DFT (PBEsol) gives the surface step with line direction [001] on the (110) plane of WSi₂ (C11b structure, unreconstructed, one layer high, from the vicinal (210) surface with terraces 6.8 Å wide, for the W atom with 6 neighbours within 3.13 Å) an outward relaxation perpendicular to the vicinal surface relative to the bulk-terminated position of -0.17 Å, a mean bond strain with respect to the bulk crystal of -3.4 % and an εd − EF (occupied states only) of -2.20 eV.

scalar-relativistic r2SCAN gives a single gas-phase pair of neutral Br and Ba atoms (lowest electronic state identified) a highest occupied one-electron energy level at an internuclear separation of 2.2 Å of -2.80 eV and a highest occupied one-electron energy level at an internuclear separation of 2.4 Å of -2.93 eV.

spin-polarized r2SCAN+rVV10 on geometries relaxed without spin predicts that a shorted capacitor of wurtzite Al0.67Sc0.33N (0001) between Ti-ended TiN(111) electrodes (8 cation planes thick, ordered alloy with zigzag chains of the rarer cation, rock-salt TiN strained to fit the film, single domain, with 1/3 N added for each outermost cation at its top interface, polarized toward the top interface) (remark: not checked against measurements; the electrode is strained by up to 5.6%; includes any change in the interface's reconstruction) has an excess-N formation energy E_f relative to the stoichiometric interface (μN from N₂ at 0 K, uncorrected) of -2.49 eV per N added.

LAK on r2SCAN geometries predicts that an O atom (bonded to 2 In and 1 Ga; 3.82 Å from the defect) at an O vacancy holding two H (charge 0; as two H on metals; the missing O was bonded to 3 In and 1 Ga; nearest metals Ga at 1.9 Å, In at 2.2 Å, In at 2.3 Å, In at 2.5 Å and In at 3.4 Å) in amorphous indium-gallium oxide (2:1 In:Ga) (remark: such values missed their lab check; a learned potential made the glass) has a NQCC C_Q for ¹⁷O of 4.85 MHz.

DFT (r2SCAN) predicts that CaF2 (Fm-3m) (fluorite-type structure, in tension along [111], other stresses relaxed) has an initial modulus of elasticity of 93 GPa.

r2SCAN+rVV10 predicts that SiH3(NEt2) adsorbed on Si0.5Ge0.5(100)-(2×1), with one H on each dimer atom (coverage 0.82 per nm², intact) (remark: not checked against measurements; one random arrangement of the alloy) has a binding energy to the surface (negative if bound) of -0.46 eV.

r2SCAN+rVV10 gives the reaction O-GaMe2* + H2O → O-GaMe(OH)* + CH4 (co-reactant's ligand exchange; following O-H* + GaMe3 → O-GaMe2* + CH4; the grafted Ga is bonded to two O of the surface) on amorphous InGaZnO₄ surface with an OH density of 6.9 nm⁻² (surface cell area 1.16 nm²) (remark: one patch of a glass that a learned potential made) a ΔZPE_ads before reaction of 0.11 eV.

PBEsol on r2SCAN+rVV10 geometries predicts that anatase-type TiO₂ ((112)-oriented film under 0% biaxial strain, space group I41/amd, axes of the ideal anatase cell with a ≤ b) (remark: this method missed its lab check) has an ε∞ along a of 6.88, a high-frequency dielectric constant along b of 6.88 and a clamped-ion dielectric constant in the c direction of 6.29.

RPBE//rev-vdW-DF2 gives SiHI₃(ads) → SiI₃(ads) + H(ads) on Si-terminated TaSi₂(101̄2) (remark: not checked against measurements) an energy of reaction with all species adsorbed separately of -0.89 eV.

r2SCAN+rVV10 gives lone nickel atom on a free-standing one-layer InSe membrane with one missing Se atom in the top face (at the highest point of the minimum-energy path through the sheet) a height above the mid-plane of the sheet of -1.31 Å, a net Bader charge of Ni of 0.00 e, a Hirshfeld-partitioned spin magnetization on Ni of 0.00 Bohr magnetons, a net spin moment of 0 Bohr magnetons, a r_min(Ni–In) of 2.42 Å and a r_min(Ni–Se) of 2.48 Å.

rev-vdW-DF2 on r2SCAN+rVV10 geometries gives one Bi atom on free-standing monolayer h-BN with a four-atom hole (one N and its three neighbours) whose 6 rim atoms are replaced by O (remark: the same calculation in r2SCAN+rVV10 missed its lab check) an Eb at the lowest-energy site, relative to the free atom (positive = bound) of 0.22 eV, a transition-state energy for penetration relative to the free atom of 1.81 eV, an energy at the most stable site relative to an adatom on the pristine sheet of -0.05 eV and an energy relative to an adatom on the pristine sheet at the transition state for passing through of 1.99 eV.

RPBE gives pseudomorphic Al on clean TiN(100) (remark: the same calculation in r2SCAN+rVV10 missed its lab check on wetting) a layer 1 addition energy per atom, relative to the equilibrium bulk metal (negative: wets) of 0.34 eV, a formation energy per atom of monolayer 2 relative to the unstrained bulk metal of 0.12 eV, a formation energy per atom of monolayer 3 relative to the unstrained bulk metal of 0.13 eV, an excess surface energy of the monolayer-covered substrate over the bare substrate, bulk-metal reference of 0.61 J/m² and a per-atom atomization energy of the first adsorbed monolayer, to free atoms and the bare substrate of 2.82 eV.

LAK on r2SCAN geometries predicts that a Zn atom (neighbours O at 1.89, 1.96 and 1.97 Å; nearest metal Zn at 2.58 Å; 1.96 Å from the defect) at an O vacancy holding one H (charge 0; as H on metal; the missing O was bonded to 4 Zn; nearest metals Zn at 2.0 Å, Zn at 2.0 Å, Zn at 2.0 Å, Zn at 2.2 Å and Zn at 3.2 Å) in amorphous phase of In-Ga-Zn-O with 1:3:6 cation stoichiometry (remark: not checked against measurements; a learned potential made the glass; it may ionize in a larger cell; the isotropic part lacks core polarization; this form is never the stable one in HSE06) has an isotropic ⁶⁷Zn hyperfine coupling constant of 268 MHz, a principal ⁶⁷Zn hyperfine coupling constant of smallest magnitude of 256 MHz, an intermediate-magnitude principal value of the ⁶⁷Zn hyperfine tensor of 259 MHz and a principal ⁶⁷Zn hyperfine coupling constant of largest magnitude of 288 MHz.

r2SCAN with semicore states predicts that an In atom (bonded to 6 O at 2.12 to 2.40 Å) in amorphous phase of In-Ga-Zn-O with 10:1:1 cation stoichiometry (quenched sample no. 4, free of defects) (remark: such values missed their lab check, which had only other elements; a learned potential made the glass) has a C_Q (e²qQ/h) of ¹¹⁵In of -201 MHz.

r2SCAN+rVV10 predicts that the reaction O-H* + Hf(MeCp)2Me2 → O-Hf(MeCp)Me2* + MeCpH (Hf(MeCp)2Me2 = dimethylbis(methylcyclopentadienyl)hafnium) at a full inhibitor layer of bis(dimethylamino)dimethylsilane (bound by SiMe2(NMe2)2 + H* → SiC4H12N* + C2H7N; 1.7 per nm²), less one molecule per cell, on amorphous HfO₂ surface with an OH density of 6.7 nm⁻² (1.19 nm² surface unit cell) (remark: an unconfirmed saddle; one patch of a glass that a learned potential made) has a net Bader charge of the reacting O atom at the TS of -1.28 e, a net Bader charge of the reacting H atom at the TS of 0.43 e, a net Bader charge of the reacting Hf atom at the TS of 2.32 e and a net Bader charge of the reacting C atom at the TS of -0.21 e.

rev-vdW-DF2//r2SCAN+rVV10 predicts that Ru(0001), with a quarter layer of O in hcp hollows (2×2), after adsorbing 23.8 F per nm² (1.01 nm² cell) (remark: a rebuilt layer, which a real surface needn't reach; r2SCAN+rVV10 missed its lab check on level shifts) has a work function of 7.62 eV and a shift in work function (ΔΦ) caused by the surface modification of 2.17 eV.

ωB97X-D3(BJ) gives the gas-phase protolysis SiHCl3 + HCOOH → SiHCl2OCHO + HCl a r(Si–O) for the bond formed in the first product of 1.67 Å, a Mayer bond index for the Si-O bond formed in the first product of 1.11, a first product's Hirshfeld charge on silicon of 0.41 e, a length of the newly formed H–Cl bond in the second product of 1.28 Å and a H-Cl Mayer BO (bond formed, product 2) of 0.99.

DFT (r2SCAN) predicts that fcc iridium(111) electrodes sandwiching roughly 15 Å of melt-quenched TiN (minimum energy among 3 small samples, stack listed from the bottom, parallel close-packed rows, electrodes aligned with each other) (remark: a learned potential made the glass) has an areal Bader charge density of the bottom Ir of -6.2 e/nm², an electrons lost per unit area by the TiN (Bader analysis, negative if gained) of 10.5 e/nm² and a top Ir net Bader charge per unit interface area of -4.3 e/nm².

r2SCAN+rVV10 gives the reaction Si-O + NH3 → Si-NH2 + H-O of one molecule with one Si-O bond in amorphous SiOCN with 11% H (modelled as Si40O40N18C10H14) (at one 1.63 Å bond picked as typical, with the attacked Si bonded to 1 O, 2 N and 1 C, and the leaving O to 2 Si at an angle of 114° to the bond, in the product) (remark: the glass is a bond-switching model) an attacked-Si Bader charge of 3.03 e, a QTAIM charge of the leaving O atom of -1.48 e, a q_Bader(N of the molecule) of -1.69 e and a Bader charge on the transferred H atom of 0.65 e.

DFT (r2SCAN) predicts that a Te dopant on an O site in alpha-Al₂O₃ (charge 0, atom: Al with 5 O at 1.76 to 2.25 Å and 1 Te at 2.36 Å, 2.4 Å from the defect) has a ground-state q_Bader(Al) of 2.46 e and a shift in the QTAIM atomic charge of Al from its value in the defect-free crystal of -0.05 e.

harmonic transition-state theory on RPBE//rev-vdW-DF2 predicts that the dissociation step *CH₂NH → *CH₂ + *NH on the (111) facet of Pt has a lg(k_fwd/s⁻¹) at 200 °C of -4.9, a lg(k_fwd/s⁻¹) at 300 °C of -1.6, a lg(k_fwd/s⁻¹) at 400 °C of 0.7, a lg(k_rev/s⁻¹) at 300 °C, site-normalised, unit coverages of -1.3 and a log10 of the fraction of gas-phase collisions with the surface that lead to reaction at 300 °C of -15.0.

RPBE predicts that the Mg_Cu substitution at the CSL Σ5 (310)[001] symmetric tilt boundary in θ CuAl₂ (1 solute atom per 0.91 nm²) (remark: not checked against measurements) has a solute-induced change in the work of separation per solute atom in the Rice-Wang model, lowest-energy site on either fracture surface (negative = embrittling) of -1.27 eV.

ωB97M-V//ωB97X-D3(BJ) gives the gas-phase silylation Ru(CH3)Cp(CO)2 + SiH4 → Ru(SiH3)Cp(CO)2 + CH4 (remark: not checked against measurements; part of the path wasn't followed, so the barrier may be higher) a singlet TS enthalpy relative to isolated reactants (T = 298 K) of 154.4 kJ mol⁻¹.

ωB97M-V//ωB97X-D3(BJ) gives gaseous WCl(OH) (name: chloro(hydroxo)tungsten) (remark: a ground state's spin is unsure) a ΔE_elec (quintet − triplet) of 0.35 eV.

ωB97M-V/C-PCM//B3LYP-D4 gives the Ge-Si bond-breaking step in wet etching of SiGe (modeled by the Ge(SiH₃)(OH)₂-SiH₃ cluster) by liquid water (microsolvated by 3 additional waters, in pure water, associative channel) (remark: this method missed its lab check; in ωB97M-V/SMD it lies below a neighboring minimum, so is no barrier from that side) a ΔG(separated reactants → TS1) for Ge-O formation with 2 H transfers at 25 °C of 99.9 kJ mol⁻¹ and a Gibbs energy ΔG of transition state 3 (involving 2 hydrogen transfers) at 25 °C referenced to the reactants at infinite separation of 153.0 kJ mol⁻¹.

HSE06-D3(BJ)//r2SCAN+rVV10 with a CCSD(T) cluster correction predicts that the etch step (*Si)GeHCl2 + HF(g) → *SiH + GeHCl2F(g) (HF breaking the last Ge-Si back bond) on Si(111) surface with each topmost Si atom bonded to one H atom (1.15 nm² supercell) (remark: r2SCAN+rVV10 missed its lab check on barriers) has an E(TS) − E(adsorbed reactants) of 2.42 eV, a barrier height relative to the separated reactants of 2.22 eV and a reverse barrier height measured from the adsorbed product state of 2.33 eV.

transition-state theory on rev-vdW-DF2//r2SCAN+rVV10 gives the ligand transfer F* + SiHCl(CH3)2 → Cl* + SiHF(CH3)2, which hands Cl to a top La atom (originally bonded to 9 F) on LaF3(0001) (1.33 nm² cell) (remark: r2SCAN+rVV10 missed its lab check on barriers) a log10 of the rate per empty site in s⁻¹ for gas-phase reactant at 1 Torr crossing the barrier at 150 °C of -2.6, a log10 of the rate per empty site in s⁻¹ for gas-phase reactant at 1 Torr crossing the barrier at 250 °C of -2.1, a log10 of the rate per empty site in s⁻¹ for gas-phase reactant at 1 Torr crossing the barrier at 350 °C of -1.8, a log10 k_ads→TS (s⁻¹) at 150 °C, adsorbed state as reactant of 4.6, a log10 k_ads→TS (s⁻¹) at 250 °C, adsorbed state as reactant of 6.0 and a log10 k_ads→TS (s⁻¹) at 350 °C, adsorbed state as reactant of 6.9.

hybrid DFT (HSE06) predicts that Au_ad on free-standing ML h-BN (remark: the conduction band edge is a weakly bound state; such values missed their lab check) has a (0/+) level's depth below the conduction band minimum of 5.30 eV and a (−/0) level's depth below the conduction band minimum of 2.00 eV.

r2SCAN+rVV10 gives Ce-doped tetragonal ZrO₂ (P42/nmc) with 18.8% of the cation sites substituted (0 GPa, Zr₂₆Ce₆O₆₄ quasirandom supercell, single configuration) an effective CN of Ce of 7.6, an average bond length lav of Ce of 2.302 Å, an effective CN of Zr of 6.7, an average bond length lav of Zr of 2.163 Å, an effective CN of O of 3.4 and an average bond length lav of O of 2.187 Å.

ωB97M-V//ωB97X-D3(BJ) gives the gas-phase dissociative electron attachment e⁻ + PCl2(NEtMe) → PCl2 + NEtMe⁻ (remark: not checked against measurements) a thermodynamic threshold energy at 0 K of 2.55 eV.

r2SCAN on r2SCAN+rVV10 geometries gives a C atom (bonded to 2 H, N and C) of gaseous (3-dimethylaminopropyl)dimethylindium (InMe2(dmp)) (isolated molecule) a ground-state partial charge on C from Bader analysis of 0.32 e and a QTAIM charge of C in the presence of the core hole, including the hole's charge of -0.76 e.

rev-vdW-DF2 gives Rh(acac)(cod) adsorbed on Rh(111) precovered with 5.1 H per nm² (1.57 nm² cell, acac: acetylacetonate, cod: 1,5-cyclooctadiene) a net adsorbate charge (Bader partitioning of the electron density) of -0.32 e, a ΔΦ_ads of -1.28 eV and a harmonic ν_max of the adsorbate of 3032 cm-1.